Computed values

| compound | space group | system | method | result |
|---|---|---|---|---|
| CsKH₂Cl₄ | I422 | - | PET-MAD-S 1.6 (machine-learned potential) | lowest optical phonon at the zone centre (negative if imaginary) 38.71 cm⁻¹ |
| Zn5HgTe6 | P1 | - | PET-OMAD-S (machine-learned potential) | lowest optical phonon at the zone centre (negative if imaginary) 13.77 cm⁻¹ |
| Ti2W2CoAl7 | Imm2 | - | EAM (force field) | lowest optical phonon at the zone centre (negative if imaginary) 57.54 cm⁻¹ |
| Pd₉AuSn₂ | P3̄m1 | - | MACE-MPA-0 (machine-learned potential) | lowest optical phonon at the zone centre (negative if imaginary) 37.95 cm⁻¹ |
| TiNbBi | P4/nmm | - | HISS | lowest optical phonon at the zone centre (negative if imaginary) 80.23 cm⁻¹ |
| silver cobalt oxide (AgCoO₂) | R3̄m | - | PET-MAD-S 1.6+D3(BJ) (machine-learned potential) | lowest optical phonon at the zone centre (negative if imaginary) -27.25 cm⁻¹ |
| In₇P₂As₃Sb₂ | Cm | - | PET-OMat-S (machine-learned potential) | lowest optical phonon at the zone centre (negative if imaginary) 32.35 cm⁻¹ |
| SnGe | P6₃mc | - | MACE-MPA-0 (machine-learned potential) | lowest optical phonon at the zone centre (negative if imaginary) 48.47 cm⁻¹ |
| Zr₄N₅ | I4/m | - | PET-OMAD-S (machine-learned potential) | lowest optical phonon at the zone centre (negative if imaginary) 105.5 cm⁻¹ |
| Co₅Pd₃ | R3m | - | PET-OMat-S (machine-learned potential) | lowest optical phonon at the zone centre (negative if imaginary) 46.49 cm⁻¹ |
| KCd₄Bi₃ | P4/mmm | - | PBEsol | lowest optical phonon at the zone centre (negative if imaginary) -32.64 cm⁻¹; reflectance at 589 nm 53.22 %; refractive index at 589 nm 3.801; extinction coefficient at 589 nm 3.074; refractive index at 193 nm 0.515; extinction coefficient at 193 nm 1.692 |
| TiRu2Al5 | Pmmm | - | PBEsol | lowest optical phonon at the zone centre (negative if imaginary) -85.01 cm⁻¹ |
| neptunium (Np) | P4/nmm | under biaxial strain of +1.2% in the (001) plane | SOGGA11 | lowest optical phonon at the zone centre (negative if imaginary) 75.54 cm⁻¹ |
| Sr₂Zn₃Ge₅ | P4̄m2 | - | PET-MAD-S 1.6 (machine-learned potential) | lowest optical phonon at the zone centre (negative if imaginary) -41.18 cm⁻¹ |
| Al₃Sb₂Se | Immm | - | PBEsol | lowest optical phonon at the zone centre (negative if imaginary) -78.90 cm⁻¹ |
| CaMgTl₂Al | I4̄m2 | - | MACE-MPA-0 (machine-learned potential) | lowest optical phonon at the zone centre (negative if imaginary) 30.88 cm⁻¹ |